DFT results

formula	space group	theory	remark	net moment [μB per atom]
orthorhombic Mg₂YO₃	Immm	r²SCAN	-	0.00
monoclinic BaAsF	P2₁/m	r²SCAN+rVV10	-	0.00
ReO3-type AlF₃	-	r²SCAN+rVV10	-	0.00
hexagonal BiSc₂P	P6₃/mmc	r²SCAN+rVV10	-	0.00
tetragonal ZnCu₂Sr₂O₂S₂	I4/mmm	r²SCAN+rVV10	-	0.00
orthorhombic Cr₂O₅P	Pnma	r²SCAN+U	-	0.00
monoclinic Li₂P₂S₆	P2₁/c	r²SCAN+rVV10	-	0.00
monoclinic Ti₄Rb₂O₉	C2/m	r²SCANh	-	0.00
tetragonal Ga₂Nb₃	P4/mbm	r²SCAN	-	0.00
NaMgBO3	P63/mmc	r²SCAN	-	0.00
pyrochlore Pt₂Nd₂O₇	-	r²SCAN	4f moments left out	0.00
cubic ordered In₀.₂₅Ga₀.₇₅N	P4̄3m	HSE06	-	0.00
orthorhombic AuPd₄Mg₃	Cmmm	r²SCAN	-	0.00
triclinic Cu₃Li₂	P1̄	r²SCAN	-	0.00
rhombohedral Sb₁₀Te₃	R3̄m	r²SCAN+D4	-	0.00
hexagonal Zr₂GeTe	P6₃/mmc	r²SCAN+rVV10	-	0.00
monoclinic HfSc₅N₆	C2/m	r²SCAN	-	0.00
WC-type HfS	P-6m2	r²SCAN+rVV10	-	0.00
monoclinic TiCrLaCaO₆	Cm	r²SCAN	-	0.00
orthorhombic CuTbPbSe₃	Pnma	r²SCAN	4f moments left out	0.00
tetragonal Ga₃AuNd	I4mm	PBEsol	4f moments left out	0.00
rhombohedral AgAsSe₂	R3̄m	rev-vdW-DF2	-	0.00
tetragonal MnSi₂O₆	P4₂/mnm	r²SCAN+U	-	0.00
InAlSb2	I-42d	HSE06	-	0.00
AgCuCdSnSe4	I-4	r²SCAN+rVV10	-	0.00
trigonal In₂S₃	P3̄m1	HSE06+D3	-	0.00
CuZn2GaS4	I-42m	r²SCAN	-	0.00
triclinic Au₂Ag₆Pd₃	P1̄	r²SCAN	-	0.00
Ba2ZnIn7	P4mm	r²SCAN+rVV10	-	0.00
orthorhombic GaNiLa₃	Pmc2₁	r²SCAN	-	0.00
monoclinic Al₅FeMn₄	C2/m	r²SCAN	-	0.00
cubic Pd₃YSe₄	Pm3̄n	r²SCAN	-	0.00